Computed values

crystal & case & method & remark & ¹⁷O quadrupolar coupling constant C_Q [MHz] \\
\hline
low-density a-InGaZnO4 (ρ = 5.53 g/cm³) & O atom (bonded to 2 In and 2 Zn at 1.93 to 2.43 Å), sample 1, generated by quenching, no defect introduced & LAK on r2SCAN geometries & such values missed their lab check; a learned potential made the glass & 1.64 \\